DFT results

## Hf2Ti5 [R-3m], (11-20) surface
r2SCAN meta-GGA results
specific surface energy: 1.97 J/m^2